DFT results

Formula & Symmetry & System & Theory & Remark & Surface energy σ [J m⁻²] \\
\hline
HgAuTeF & P2$_1$/m, No. 11 & (100)-oriented surface & DFT (r2SCAN) & perhaps lowered by a distortion & 0.2 \\